First-principles data

ZnInPS (R3m), Ag substituting for Zn, 1 in 7
functional: PBEsol
substitution energy E$_{sub}$: 1.50 eV